Computed values

We ran transition-state theory on ωB97M-V//r2SCAN+rVV10 on the reaction CoCp(CO)2 → Co(CO)2* + C5H5* (CoCp(CO)2 = dicarbonyl(cyclopentadienyl)cobalt) on amorphous HfO<sub>2</sub> surface with an OH density of 6.7 nm⁻² (1.19 nm² cell, gas at 10 Pa) (remark: r2SCAN+rVV10 missed its lab check on sticking probabilities; a lower path may exist; one patch of a glass that a learned potential made; the product can fall back, so it assumes a further step that takes 1 s; the saddle may be that of another motion; with estimated vibrations) and found that its log10 of the net rate per site in s⁻¹ at 150 °C, for this reaction in the absence of competing ones is -18.9, its log10 of the net rate per site in s⁻¹ at 250 °C, for this reaction in the absence of competing ones is -17.9, its log10 of the net rate per site in s⁻¹ at 350 °C, for this reaction in the absence of competing ones is -17.3 and its log10 of the net rate per site in s⁻¹ at 450 °C, for this reaction in the absence of competing ones is -16.8.